Simulation summary

PBE run on Pb2SSe (space group R-3m) (remark: doubtful) finished: m_h* (harmonic average over directions) = 0.128 m₀
PBE+D3 run on PbHg4S5 (space group Imm2), -1% biaxial strain in the (100) plane finished: m_h* (harmonic average over directions) = 1.734 m₀
WC run on ordered Mg0.75Zn0.25S0.75Se0.25 (space group Pmm2) (remark: doubtful) finished: m_h* (harmonic average over directions) = 0.962 m₀
LDA run on α-SnCN2H5I3 (space group Amm2), +3% [010] uniaxial strain, lateral dimensions fixed finished: m_h* (harmonic average over directions) = 0.065 m₀, E_strained − E_unstrained = 1.262 meV/atom, uniaxial stress σ (positive in tension) = 0.793 GPa
PBEsol run on GeO8Ti3 (space group P3m1), ε_biax = +2% in the (11-20) plane (remark: doubtful) finished: m_h* (harmonic average over directions) = 1.375 m₀
PBEsol run on ordered Sc0.125Ga0.125Al0.75N (space group C2/m) finished: m_h* (harmonic average over directions) = 0.530 m₀
PBEsol run on BrC2Sc3 (space group P-3m1), with the lattice vectors of Sc3C2Cl (remark: doubtful) finished: m_h* (harmonic average over directions) = 0.585 m₀
PBE+D3(BJ) run on InS (space group P63/mmc), on the lattice of InSe finished: m_h* (harmonic average over directions) = 0.264 m₀, Hill-averaged shear modulus G_H = 9.89 GPa, isotropic Young's modulus in the Voigt–Reuss–Hill (VRH) scheme = 22.70 GPa, C11 = 54.77 GPa, C12 = 11.74 GPa
r²SCAN+rVV10 run on GaB2N3 (space group C2/m) (remark: doubtful) finished: m_h* (harmonic average over directions) = 0.794 m₀
LDA run on ordered CuIn0.75Al0.25O2 (space group P2/m) (remark: doubtful) finished: m_h* (harmonic average over directions) = 1.453 m₀
PBE run on ordered K0.5Li0.5PbCl3 (space group P4/mmm) finished: m_h* (harmonic average over directions) = 0.213 m₀
GLLB-SC run on PAsO4 (space group Pnma) finished: m_h* (harmonic average over directions) = 2.322 m₀
GFN1-xTB (tight binding) run on ordered Sn0.1Si0.4Ge0.5 (space group I-4), +0.8% axial strain in the [001] direction finished: m_h* (harmonic average over directions) = 0.166 m₀, E_strained − E_unstrained = 0.346 meV/atom, uniaxial stress σ (positive in tension) = 0.580 GPa
GLLB-SC run on GeMgO2 (space group P4mm) finished: m_h* (harmonic average over directions) = 1.865 m₀
r²SCAN+D4 run on Bi3SeTe2 (space group P3m1) (remark: doubtful: the gap is so narrow that the bands may be inverted) finished: m_h* (harmonic average over directions) = 0.137 m₀
PBEsol run on BaPbZr2O6 (space group I4mm), +1.6% biaxial strain in the (001) plane, other dimensions held (remark: doubtful) finished: m_h* (harmonic average over directions) = 1.516 m₀